Calculated properties

Crystal, Case, Theory, Remark, "Energy of the final state relative to the neutral dangling bond alone, H2 in the gas and an electron at the conduction edge of Si0.75Ge0.25 [eV]"
"Si dangling bond backed by two Si and one O near the SiO₂/Si₀.₇₅Ge₀.₂₅(001) interface, with the Si₀.₇₅Ge₀.₂₅ strained to Si", "0.7 Å into the Si0.75Ge0.25 from interface 2, total charge -1, reaction: Si-H + H in a bond of the channel → bare Si + H2", r²SCAN, one path at one site in one model; the bonds that change differ from those named; the products have a lower arrangement; the same calculation in HSE06 missed its lab check, 0.83